## TiAuAl (P63/mmc)
PBEsol results
density of electronic states g(E) within roughly 0.2 eV on either side of the Fermi level: 0.908 states/eV per atom
G_VRH: 61.04 GPa
Young's modulus (Voigt–Reuss–Hill average): 160.5 GPa
single-crystal elastic constant C11: 266.3 GPa
single-crystal elastic constant C12: 111.3 GPa
single-crystal elastic constant C13: 98.16 GPa

## AlIn5SbAs5 (P1)
MACE-MPA-0 (machine-learned potential) results
K_0: 42 GPa

## V4NiPd (Cmmm), biaxial ε_∥ = -1.5%, (001) plane
SevenNet-l3i5 (machine-learned potential) results
strain-induced change in total energy: 2.331 meV atom⁻¹
mean biaxial stress (tension positive): -1.782 GPa

## Ca2Mg3La (P4/mmm)
r2SCAN+rVV10 results
density of electronic states g(E) within roughly 0.2 eV on either side of the Fermi level: 0.936 states/eV per atom